DFT results

compound  symmetry  theory  remark  highest Γ-point phonon frequency [cm⁻¹]
Pt2Cu3Al5  P4/mmm  EAM (force field)  doubtful: it relaxed to a cell whose proportions differ from the given one's by over 8%; without LO-TO splitting  306
Fe5Zn  Cmmm  PBEsol  without LO-TO splitting  326
Au2HgGeS4  I-42m  PBEsol  without LO-TO splitting  341
Rb2TiWN4  I-4  MACE-MPA-0 (machine-learned potential)  without LO-TO splitting  995